Computed values

vanadium substituting for W next to a vacancy of Se in an isolated, free-standing 2H-WSe₂ monolayer by r2SCAN+rVV10 -> ground-state charge for electron chemical potential at midgap -1 e